First-principles data

When tetragonal VSc2AsO8 in #119 is calculated with DFT-PBEsol, the static dielectric constant is 15.2.

When RbGeH3 in P21/m is calculated with DFT-PBEsol, the static dielectric constant is 7.0.

We ran DFT-PBEsol on zinc-blende boron monoarsenide and found that its static dielectric constant is 10.0.

We ran DFT-PBEsol on BaPbAl4O8 in Pm and found that its static dielectric constant is 12.7.

We ran DFT-PBEsol on LiTaNb2O8 in P-1 and found that its static dielectric constant is 33.3.

We ran DFT-PBEsol on BeCd3Te3Se in R3m (remark: doubtful) and found that its static dielectric constant is 11.3.

When monoclinic CdZnMg4O6 in #5 is calculated with DFT-PBEsol, the static dielectric constant is 16.0.

When rhombohedral ordered CsRb0.5KLi0.5Bi in #160 is calculated with DFT-PBEsol (remark: doubtful), the static dielectric constant is 15.9.

We ran DFT-r2SCAN on monoclinic SnZrGeSiO8 in #6 and found that its static dielectric constant is 20.1.

We ran DFT-PBEsol on monoclinic ZnBeTeS in #8 and found that its static dielectric constant is 9.8.

When BaSrSn2O4 in Pmm2 is calculated with DFT-PBEsol (remark: doubtful), the static dielectric constant is 9.5.

When orthorhombic AlGa2PAs2 in #44 is calculated with DFT-PBEsol (remark: doubtful), the static dielectric constant is 13.3.

When orthorhombic ordered Sr2Sn0.5Si0.5O4 in #22 is calculated with DFT-PBEsol, the static dielectric constant is 10.2.

We ran DFT-PBEsol on monoclinic KNa3Ag2SbBi in #6 (remark: doubtful) and found that its static dielectric constant is 19.2.

When Zn12Si5GeO24 in P1 is calculated with DFT-PBEsol, the static dielectric constant is 7.6.

We ran DFT-PBEsol on triclinic Al7P4SbAs2 in #1 and found that its static dielectric constant is 11.5.

We ran DFT-PBEsol on trigonal Zn2SrF6 in #162 and found that its static dielectric constant is 7.7.

We ran DFT-PBEsol on spinel magnesium scandium selenide in #227 (remark: doubtful) and found that its static dielectric constant is 17.0.

We ran DFT-PBEsol on tetragonal SrSiAs2 in #122 (remark: doubtful) and found that its static dielectric constant is 19.1.

When Lu4S5O3 in Cm is calculated with DFT-PBEsol, the static dielectric constant is 15.0.

When monoclinic Zr2ThO6 in #12 is calculated with DFT-PBEsol, the static dielectric constant is 18.0.

When monoclinic ordered Zn0.5Mg0.25Cd0.25S0.75Se0.25 in #6 is calculated with DFT-PBEsol, the static dielectric constant is 8.9.

We ran DFT-PBEsol on cubic titanium orthosilicate (TiSiO4) in #216 and found that its static dielectric constant is 4.9. Experiment gives Ti0.5Si0.5O2 (alloy) a static permittivity of 23 (sol-gel film calcined at 600 C, 0.5 kHz to 13 MHz, approximate).

We ran DFT-PBEsol on orthorhombic RbCs2I3 in #71 and found that its static dielectric constant is 5.6.

We ran DFT-PBEsol on orthorhombic ZnBeTe2 in #31 and found that its static dielectric constant is 10.1.

We ran DFT-PBEsol on rhombohedral ordered Mg1.5Zn0.5GeO4 in #166 and found that its static dielectric constant is 9.5.

When orthorhombic ordered Hf0.25Zr1.75N2O in #44 is calculated with DFT-PBEsol (remark: doubtful: it relaxed to a cell whose proportions differ from the given one's by over 8%), the static dielectric constant is 14.7.

When BeCd2SeTe2 in Imm2 is calculated with DFT-PBEsol (remark: doubtful), the static dielectric constant is 11.7.

When trigonal lithium hexafluorotitanate (Li2TiF6) in #162 is calculated with DFT-PBEsol, the static dielectric constant is 10.5.

We ran DFT-PBEsol on rhombohedral ordered NaTa0.5Nb0.5O3 in #146 and found that its static dielectric constant is 76.1.

When cubic SrNaAs in #216 is calculated with SOGGA, the static dielectric constant is 10.3.

When monoclinic Sn2HfCa3N6 in #12 is calculated with DFT-PBEsol, the static dielectric constant is 35.6.